First-principles data

ReLaK$_2$N$_4$(1 0 0) surface [I$\bar{4}$], 6.1 Å film by r2SCAN+SOC → EA 0.36 eV
PbI2 [P3m1], sheet, 2 layers by DFT-HSE06 → EA 3.63 eV
Sb$_2$OS$_2$(1 1 0) surface [Cmc2$_1$], 11.1 Å film by DFT-r2SCAN → EA 4.01 eV
Nb$_4$GeSe$_8$(0 0 1) surface [F$\bar{4}$3m], 10.4 Å film by HSE12 → EA 4.37 eV
AlFrPo$_2$(0 0 1) surface [C2/c], 12.3 Å film by HLE16 → EA 3.16 eV
ordered Ga$_{0.6}$Al$_{0.4}$P$_{0.4}$Sb$_{0.6}$(11$\bar{2}$0) surface [R3m], 6.2 Å film by DFT-PBEsol → EA 4.91 eV
Al$_2$BP$_3$(1 0 0) surface [Imm2], 3.6 Å film by DFT-PBEsol → EA 4.00 eV
NaAsS$_2$(0 0 1) surface [C2/c], 13.7 Å film by DFT-HSE06 → EA 3.56 eV
ordered MoS$_{0.5}$SeTe$_{0.5}$ [Cm], two-dimensional (2D) nanosheet, 1 layer by HSE06+D3 (remark: doubtful) → EA 3.85 eV
Zr$_3$Ba$_2$O$_8$(1 1 0) surface [C2/m], 17.2 Å film by DFT (LDA) → EA 1.70 eV
ordered AlP$_{0.5}$As$_{0.5}$(1 0 0) surface [Pmn2$_1$], 7.9 Å film by DFT-PBEsol → EA 4.00 eV
Mn$_2$MgF$_6$(0001) surface [R$\bar{3}$], 10.1 Å film by r2SCAN+rVV10 → EA 3.14 eV